{"formula": "ZnIn2S2TeSe", "sg": "P1, #1", "xc": "rMS-RPBEl", "electron band mass [m₀]": 0.17}
{"formula": "Sc3Ir2Hg3", "sg": "P-62m, #189", "xc": "HSE06", "mean density of states in a window of roughly ±0.2 eV centred on EF [states/eV per atom]": 0.461, "Hill shear modulus [GPa]": 49.14, "Hill Young's modulus EH [GPa]": 128.6, "elastic stiffness coefficient c11 [GPa]": 184.0, "elastic stiffness coefficient c12 [GPa]": 96.17, "elastic stiffness coefficient c13 [GPa]": 65.02}